Computed values

| Crystal | Space group | Functional | Mean spins with what they induce (Ni) [μB] |
|---|---|---|---|
| F$_8$Ni$_2$SrZn | Cmmm | r2SCAN+U | 2 |